DFT results

[r²SCAN+rVV10] a-CaMgSi2O6, reaction Ca-O + H2 → Ca-H + H-O of one molecule with one Ca-O bond, at one 2.24 Å bond picked for a low transition state, with the attacked Ca bonded to 5 O, and the leaving O to 1 Si, 1 Mg and 1 Ca at angles of 99° and 107° to the bond, in the product (remark: a learned potential made the glass; other bonds change too; the attacked bond doesn't fully break): Bader charge of the attacked Ca = 1.58 e, Bader charge of the leaving O = -1.56 e, Bader charge of the molecule's attacking H = -0.69 e, Bader charge of the transferred H = 0.69 e